Calculated properties

## the gas-phase oxidative addition Rh(acac)(CO) + HF → RhH(acac)F(CO), acac: acetylacetonate
PW6B95-D3(BJ)//ωB97X-D3(BJ) results
remark: the same calculation in ωB97M-V missed its lab check on activation energies
activation enthalpy at 298 K relative to the separated reactants on the singlet surface: 19.5 kJ mol⁻¹

## WO(OH)Cl₃ + H₂O → WO(OH)₂Cl₂ + HCl (gas-phase protonolysis)
PW6B95-D3(BJ)//ωB97X-D3(BJ) results
remark: the same calculation in ωB97M-V missed its lab check on activation energies
activation enthalpy at 298 K relative to the separated reactants on the singlet surface: 1.2 kJ mol⁻¹

## gas-phase reaction Ru(C2H5)Cp(CO)2 + Si(OH)(NH2)3 → Ru(OSi(NH2)3)Cp(CO)2 + C2H6, second reactant: a molecular model of a silanol on nitride; surface modeled: silicon nitride
PW6B95-D3(BJ)//ωB97X-D3(BJ) results
remark: not checked against measurements; another of the model's groups binds in the highest saddle, which may lie too low
activation enthalpy at 298 K relative to the separated reactants on the singlet surface: 152.7 kJ mol⁻¹

## PtF₆ + N₂H₄ → Pt(NH₂NH)F₅ + HF (gas-phase protonolysis)
r2SCAN-D4//ωB97X-D3(BJ) results
remark: the same calculation in ωB97M-V missed its lab check on activation energies; strong spin-orbit coupling is left out
transition-state enthalpy relative to the separated reactants at 298 K for the triplet pathway: -151.9 kJ mol⁻¹

## the gas-phase ligand exchange ZrH2F2 + SiH4 → ZrH3F + SiH3F
PBE0-D3(BJ)//ωB97X-D3(BJ) results
remark: not checked against measurements; the saddle lies below the separated products
activation enthalpy at 298 K relative to the separated reactants on the singlet surface: 92.8 kJ mol⁻¹

## gas-phase abstraction Cu(hfac)(vtms) + CH3 → Cu(Si(CH2)(CH3)2(CHCH2))(hfac) + CH4, hfac: hexafluoroacetylacetonate, vtms: vinyltrimethylsilane, SiC5H12
ωB97M-V//ωB97X-D3(BJ) results
remark: this method missed its lab check on activation energies
enthalpy of the doublet transition state relative to the separated reactants at 298 K: 42.8 kJ mol⁻¹

## the gas-phase protolysis Pt(MeCp)(CH3)3 + PH3 → Pt(MeCp)(CH3)2(PH2) + CH4
ωB97M-V//ωB97X-D3(BJ) results
remark: this method missed its lab check on activation energies
activation enthalpy at 298 K relative to the separated reactants on the singlet surface: 169.8 kJ mol⁻¹

## the gas-phase oxidative addition IrCl3 + CH3CH2I → Ir(C2H5)Cl3I
PBE0-D3(BJ)//ωB97X-D3(BJ) results
remark: the same calculation in ωB97M-V missed its lab check on activation energies; part of the path wasn't followed, so the barrier may be higher; strong spin-orbit coupling is left out; backside and radical paths weren't searched
activation enthalpy at 298 K relative to the separated reactants on the singlet surface: -30.2 kJ mol⁻¹

## GeH₃OCH₃ + CH₃OH → GeH₂(OCH₃)₂ + H₂ (gas-phase protonolysis)
PBE0-D3(BJ)//ωB97X-D3(BJ) results
remark: the same calculation in ωB97M-V missed its lab check on activation energies
activation enthalpy at 298 K relative to the separated reactants on the singlet surface: 130.3 kJ mol⁻¹

## gas-phase protolysis TaH3Cp2 + CH3SH → TaH2(CH3S)Cp2 + H2
r2SCAN-D4//ωB97X-D3(BJ) results
remark: the same calculation in ωB97M-V missed its lab check on activation energies
activation enthalpy at 298 K relative to the separated reactants on the singlet surface: 106.4 kJ mol⁻¹

## gas-phase abstraction Rh(EtCp)(CO)2 + Br → Rh(cyclo[C(CHCH3)CHCHCHCH])(CO)2 + HBr
PBE0-D3(BJ)//ωB97X-D3(BJ) results
remark: the same calculation in ωB97M-V missed its lab check on activation energies; the saddle lies below the separated products
enthalpy of the doublet transition state relative to the separated reactants at 298 K: -32.9 kJ mol⁻¹

## oxidative addition [Rh(Me-amd)(CO)₂] + HF → [RhH(Me-amd)F(CO)₂] in the gas phase, Me-amd: N,N'-dimethylacetamidinate
r2SCAN-D4//ωB97X-D3(BJ) results
remark: the same calculation in ωB97M-V missed its lab check on activation energies
activation enthalpy at 298 K relative to the separated reactants on the singlet surface: 123.8 kJ mol⁻¹

## the gas-phase protolysis Pt(CH3)2(NH2)Cp + NH3 → Pt(CH3)(NH2)2Cp + CH4
PBE0-D3(BJ)//ωB97X-D3(BJ) results
remark: the same calculation in ωB97M-V missed its lab check on activation energies
activation enthalpy at 298 K relative to the separated reactants on the singlet surface: 155.0 kJ mol⁻¹

## WO(OH)₃F + H₂O → WO(OH)₄ + HF (gas-phase protonolysis)
PBE0-D3(BJ)//ωB97X-D3(BJ) results
remark: the same calculation in ωB97M-V missed its lab check on activation energies; the saddle lies below the separated products
activation enthalpy at 298 K relative to the separated reactants on the singlet surface: 7.2 kJ mol⁻¹

## gas-phase reaction between Al(CH₃)₂Cl and atomic F yielding Al(CH₂)(CH₃)Cl and HF by abstraction
ωB97M-V//ωB97X-D3(BJ) results
remark: this method missed its lab check on activation energies; the saddle lies below the separated products
enthalpy of the doublet transition state relative to the separated reactants at 298 K: -180.4 kJ mol⁻¹

## Ga(CH₃)F₂ + HF → GaF₃ + CH₄ (gas-phase protonolysis)
PBE0-D3(BJ)//ωB97X-D3(BJ) results
remark: the same calculation in ωB97M-V missed its lab check on activation energies
activation enthalpy at 298 K relative to the separated reactants on the singlet surface: 40.9 kJ mol⁻¹